First-principles data

Compound & System & Theory & Remark & Result \\
\hline
hydroxylated α-cristobalite SiO$_2$(101) with 4.9 single silanols per nm² & etch step (*O)SiF3 + HF(g) + HF(g) → *OH + HF(g) + SiF4(g) (HF breaking the last Si-O back bond, with a second HF as the proton's relay; once the site has reacted with 2 HF), 1.63 nm² cell & r2SCAN+rVV10 & - & ΔZPE for co-adsorbing both reactant molecules prior to reaction 0.17 eV; zero-point energy correction to the reaction energy, from separated reactants to separated products 0.07 eV \\
amorphous Si$_2$N$_2$O surface with 1.7 NH$_2$/nm², 3.4 OH/nm² and 3.4 NH/nm² & etch step (*NH)2(*O)Si(OH) + HF(g) + H2O(g) → (*NH)2(*O)SiF + H2O(g) + H2O(g) (HF replacing OH, with H2O as the proton's relay), at the Si that starts bonded to O at 1.62, O at 1.66, N at 1.70 and N at 1.73 Å, whose 1.62 Å bond breaks, 1.18 nm² cell & r2SCAN+rVV10 & one patch of a glass that a learned potential made; one site of one small amorphous model; the surface is metastable, as it has a lower form & ΔZPE for co-adsorption of both molecules prior to reaction 0.12 eV \\